Bi2O2S (bismuth oxysulfide) in #58, (001) facet, 5.7 Å slab by HISS → calculated direct band gap 1.276 eV